Calculated properties

Calculations on a tetragonal MnPd$_{3}$Al$_{4}$(110) slab (P4/mmm, no. 123) (10.5 Å film) with HSE06 (remark: doubtful: it includes the strain energy of another functional's geometry) yield a surface formation energy of 1.14 J m-2.
Calculations on the (001) surface of BiAlO3 (Pcca) (14.7 Å film) with SOGGA (remark: doubtful: it includes the strain energy of another functional's geometry) yield a surface formation energy of 1.58 J m-2.